Simulation summary

the reaction cyclo[C(CHCH3)CHCHCHCH]* + O* → cyclo[C(CHCH2)CHCHCHCH]* + OH* on Ru(10-11) was studied in r²SCAN+rVV10//rev-vdW-DF2 (remark: the same calculation in rev-vdW-DF2 missed its lab check), where its activation energy Ea (reference: reactants adsorbed separately) equals 1.25 eV.
the reaction of adsorbed Al(CH3)3I with adsorbed Cu to form adsorbed Al(CH3)2I and adsorbed Cu(CH3) on the Al-terminated (001) surface of θ-phase CuAl2 was studied in rev-vdW-DF2 (remark: this method missed its lab check; the surface itself rearranges; only an estimate, as no saddle converged), where its activation energy Ea (reference: reactants adsorbed separately) equals 0.93 eV.
Within optB88-vdW//rev-vdW-DF2, the reaction Rh(acac)(cod)* + O* → Rh(cod)* + CH3C(O)2CHC(CH3)O* on Rh(211) (acac: acetylacetonate, cod: 1,5-cyclooctadiene) (remark: the same calculation in rev-vdW-DF2 missed its lab check; a lower path, on which other bonds change too, may exist; only an estimate, as no saddle converged) is found to have an activation energy Ea (reference: reactants adsorbed separately) of 1.79 eV.
Within rev-vdW-DF2, the reaction Si2H6* + Br* → SiH3SiH2* + HBr* on Si-terminated ZrSi2(021) (axes c < a < b) (remark: this method missed its lab check; a pose with a barely broken bond is lower; probably too high; only an estimate, as no saddle converged) is found to have an activation energy Ea (reference: reactants adsorbed separately) of 1.00 eV.